Compound  Space group  System  Functional  Remark  Result  experiment
CdSb2Ti  P3m1, trigonal  same cell size and shape as CdZrSb2  DFT (PBE)  -  Fermi-surface average of v_F 2.159 10⁵ m/s  -
WO3  Pm-3m  -0.75% biaxial strain in the (110) plane  DFT (PBE)  doubtful  conduction-band effective mass 0.24 m_0  unstrained WO3 (P21/c): electron mass 0.9 m_e (298 K, approximate value)